Computed values

[r2SCAN+rVV10] free-standing (100) slab of tetragonal (P42/nmc) HfO2 with 8 cation layers, 1 adsorbed NH3 per face per 37 Å² surface unit cell, indices based on a 3.6 × 3.6 × 5.2 Å unit cell (remark: not checked against measurements; it may have no barrier to the lower form; only metastable): effective coordination number in cation layer 1 (counted from the surface, mean of both faces) = 5.9, effective coordination number in cation layer 2 (counted from the surface, mean of both faces) = 6.9, effective coordination number in cation layer 3 (counted from the surface, mean of both faces) = 6.4, effective coordination number in cation layer 4 (counted from the surface, mean of both faces) = 6.6
[r2SCAN+rVV10//rev-vdW-DF2] Rh(CH2CHCH2)3 adsorbed on Al/Rh-terminated RhAl(110) (remark: the same calculation in rev-vdW-DF2 missed its lab check): adsorption energy (negative if bound) = -1.04 eV, formation energy (against Rh(s), CH4(g) and H2(g)) = 10.45 eV
[r2SCAN+rVV10] polar orthorhombic (space group No. 29, Pca2_1) HfO2 containing V on 12.5% of cation sites and compensating cation-site vacancies on 3.12% of cation sites, zero external stress, random alloy modelled by one Hf27V4O64 SQS (remark: not checked against measurements): Hill bulk modulus = 177 GPa, Hill shear modulus = 85 GPa
[r2SCAN+rVV10] vacancy-compensated Cr-doped Hf0.5Zr0.5O2 (monoclinic, P21/c) with 6.25% Cr on cation sites and 1.56% vacancies on O sites, zero external stress, random alloy modelled by one Hf15Zr15Cr2O63 SQS: mean static permittivity (at fixed strain) = 18.2, lowest principal static permittivity (at fixed strain) = 15.3, middle principal static permittivity (at fixed strain) = 18.8, highest principal static permittivity (at fixed strain) = 20.4
[ωB97M-V//ωB97X-D3(BJ)] gas-phase dissociation AlPhCl2⁻ → AlPhCl⁻ + Cl (remark: not checked against measurements): dissociation energy at 0 K = 4.19 eV
[PBEsol on HSE06 geometries] β-Ga2O3 (space group C2/m), vacancy of Ga, charge 0, spin 1/2, on the Ga site with 4 O at a mean 1.84 Å, about C1 symmetry, nucleus: Ga with 4 O at 1.80 to 1.99 Å, 2.76 Å from the atom with the most spin (remark: this charge is never the stable one; the isotropic part lacks core polarization): isotropic ⁶⁹Ga hyperfine coupling a = -30.2 MHz, axial ⁶⁹Ga hyperfine coupling b (A∥ = a + 2b) = 1.54 MHz
[r2SCAN + spin-orbit coupling + Boltzmann transport with a constant mean free path] Ba-Bi compound Ba4Bi3 (space group I-43d, cubic), r2SCAN lattice parameters and atomic positions (remark: not checked against measurements; without dispersion, so weakly bound layers or chains may lie too far apart): transverse orbital magnetoresistance Δρ/ρ (averaged over three axes, with field times mean free path at 100 T nm) = 3.3 %, transverse orbital magnetoresistance Δρ/ρ (averaged over three axes, with field times mean free path at 1000 T nm) = 63 %, longitudinal orbital magnetoresistance Δρ/ρ (averaged over three axes, with field times mean free path at 100 T nm) = 2.3 %, longitudinal orbital magnetoresistance Δρ/ρ (averaged over three axes, with field times mean free path at 1000 T nm) = 19 %
[ωB97X-D3(BJ)] gaseous Fe(iPr-amd), name: (N,N'-diisopropylacetamidinato)iron (remark: a ground state's spin is unsure): Hirshfeld charge on the Fe atom = 0.14 e, Hirshfeld charge on the N,N'-diisopropylacetamidinato ligand = -0.14 e, Hirshfeld spin population on the Fe atom = 4.69, Hirshfeld spin population on the N,N'-diisopropylacetamidinato ligand = 0.30
[r2SCAN on r2SCAN+rVV10 geometries] 2H-MoS2:Nb (P63/mmc, [Nb] = 3.7×10²⁰ cm⁻³, 2% of Mo sites), layered bulk, neutral dopants in a periodic supercell, undoped r2SCAN+rVV10 lattice parameters, without SOC (remark: the same calculation in HSE06 missed its lab check): optical effective mass along c (undoped host with as many holes in rigid bands) = 0.913 m_e, optical effective mass perpendicular to c (undoped host with as many holes in rigid bands) = 0.734 m_e
[r2SCAN on r2SCAN+rVV10 geometries] uncovered (111) face of iridium, C atom (in C9H15Pt; bonded to 3 H and Pt; C-Pt 2.05 Å) of the adsorbed product of the step Pt(MeCp)Me3 → C9H15Pt* + H* (Pt(MeCp)Me3 dissociates at a C-H bond of the ring's methyl), θ = 0.98 nm⁻² (remark: the product may have lower forms): Bader charge of C (ground state) = -0.09 e
[r2SCAN ΔSCF on r2SCAN+rVV10 geometries] Mo(110) with half a monolayer of O adsorbed at three-fold hollows in a (2×1) pattern, N atom (bonded to 2 C and Sn; one of 2 alike) of intact adsorbed Sn(NMe2)4, θ = 0.89 nm⁻² (remark: its lab check passed, but had no case like this; the hole is probably overscreened in this small cell): core-level N 1s binding energy (from the Fermi level, calibrated to one measured line) = 397.88 eV
[HSE06//r2SCAN+rVV10] initially bare rutile TiO2(110), after adsorbing 0.9 HCl per nm², 1.15 nm² cell (remark: sensitive to the slab's thickness): highest occupied level of the slab's upper half (relative to vacuum) = -8.62 eV, lowest unoccupied level of the slab's upper half (relative to vacuum) = -4.96 eV